First-principles data

formula	space group	system	theory	E_vac − E_VBM [eV]
Y3CuO6	P-1	(1-10) surface	r2SCAN+U	6.15